DFT results

AM05 run on La4SeS3O4 (Cm) (remark: doubtful: it includes the strain energy of another functional's geometry) finished: energy of mixing from LaSO and LaSeO in the Cmce structure = 3.517 meV/atom